Calculated properties

Calculations on Ge3SnSeTe3 [P4/mmm] with PET-OMAD-S (machine-learned potential) yield a compression modulus of 51 GPa.